With DFT (r2SCAN), we obtain for W17InAs2 in P4/mmm, tetragonal a density ρ of 16.94 g/cc, an energy above the lowest-energy combination of other phases of 75 meV per atom, a cohesive energy of the solid of 7.15 eV per atom and a Fermi-level density of states of 0.42 per eV per atom.
With DFT (r2SCAN), we obtain for TlCuZrS3 in Cmcm, orthorhombic a density ρ of 5.81 g/cc, an energy above the lowest-energy combination of other phases of -29 meV per atom and a cohesive energy of the solid of 4.60 eV per atom.